First-principles data

(3-aminopropyl)triethoxysilane adsorbed on TiN(111), with a full layer of O in the places of the next N, coverage 0.68 per nm², intact; r2SCAN+rVV10 (remark: not checked against measurements; an idealized termination; a bond of the surface opens); adsorption energy (negative if bound) -1.89 eV
Ru(CO)5 adsorbed on Ru(0001) already carrying 10.1 H adatoms per square nanometre, 1.59 nm² cell; rev-vdW-DF2 (remark: this method missed its lab check on clean surfaces; a ligand is bound by another atom than usual; an adsorbed state may be short-lived; it may split as it lands; the search may have missed a lower arrangement of the layer); adsorption energy (negative if bound) -3.80 eV
SiMe3(NEt2) adsorbed on Si(100)-(2×1), with one H on each dimer atom, coverage 0.85 per nm², intact; RPBE-D3//r2SCAN+rVV10 (remark: not checked against measurements); adsorption energy (negative if bound) -0.53 eV
MoCl5 adsorbed on amorphous Al2O3 with 7.2 OH per nm², coverage 0.90 per nm², intact; r2SCAN+rVV10 (remark: not checked against measurements; one small patch, and a learned potential made the glass; the surface is metastable, as it has a lower form); adsorption energy (negative if bound) -1.96 eV
adsorbed cyclo-C(CH2)CHCHCHCH on the (111) surface of rhodium; r2SCAN+rVV10//rev-vdW-DF2 (remark: the same calculation in rev-vdW-DF2 missed its lab check; the slab's lower magnetic state isn't used); adsorption energy (negative if bound) -4.20 eV; formation energy (against CH4(g) and H2(g)) 4.64 eV
Hf(MeCp)2Me(OMe) adsorbed on amorphous HfO2 with 6.7 OH per nm², coverage 0.42 per nm², intact; r2SCAN+rVV10 (remark: not checked against measurements; one small patch, and a learned potential made the glass); adsorption energy (negative if bound) -1.51 eV
CH4 adsorbate on a bare β-Si3N4(0001) slab, coverage 0.67 per nm², intact; ωB97M-V//r2SCAN+rVV10 (remark: not checked against measurements; the surface is metastable, as it has a lower form; at best metastable, as a reacted form is lower in r2SCAN+rVV10); adsorption energy (negative if bound) -0.41 eV
SiH3F on Si-terminated Mo5Si3(110); rev-vdW-DF2 (remark: this method missed its lab check); adsorption energy (negative if bound) -1.25 eV; formation energy (against HF(g), SiH4(g) and H2(g)) -2.35 eV
GaEt3 adsorbed on bare anatase TiO2(101), coverage 0.86 per nm², intact; r2SCAN+rVV10 (remark: not checked against measurements); adsorption energy (negative if bound) -1.44 eV
Hf(OEt)4 adsorbed on bare Mo(110), coverage 0.65 per nm², intact; vdW-DF2 (remark: the same calculation in r2SCAN+rVV10 missed its lab check; counts from the monomer, though the vapour can be largely dimers); adsorption energy (negative if bound) -2.26 eV
SiPh(OMe)3 adsorbed on W(110), with half a layer of O in threefold hollows (2×1), coverage 0.59 per nm², intact; rev-vdW-DF2 (remark: not checked against measurements); adsorption energy (negative if bound) -1.28 eV
NiCp(NO) adsorbed on Ni/Si-terminated NiSi(010) (axes b < a < c); RPBE//rev-vdW-DF2 (remark: the same calculation in rev-vdW-DF2 missed its lab check); adsorption energy (negative if bound) -1.33 eV; formation energy (against Ni(s), CH4(g), NH3(g), H2O(g) and H2(g)) 8.27 eV
HF on hydroxylated wz-ZnO(0001) with 5.6 nm⁻² bridging OH, coverage 0.92 per nm², intact; RPBE-D3//r2SCAN+rVV10 (remark: not checked against measurements; the slab has an unscreened polarization field; at best metastable, as a reacted form is lower in r2SCAN+rVV10); adsorption energy (negative if bound) -0.37 eV
tricarbonyl(1,3-cyclohexadiene)ruthenium adsorbed on bare RuAl(110), coverage 1.00 per nm², intact; rev-vdW-DF2 (remark: the same calculation in r2SCAN+rVV10 missed its lab check); adsorption energy (negative if bound) -3.90 eV
Zr(NMe2)4 adsorbed on Ir(111), with a quarter layer of O in fcc hollows (2×2), coverage 0.98 per nm², intact; r2SCAN+rVV10 (remark: not checked against measurements); adsorption energy (negative if bound) -3.92 eV
HF adsorbed on α-quartz SiO2(0001) with 9.7 F per nm², coverage 0.70 per nm², intact; r2SCAN+rVV10 (remark: not checked against measurements); adsorption energy (negative if bound) -0.31 eV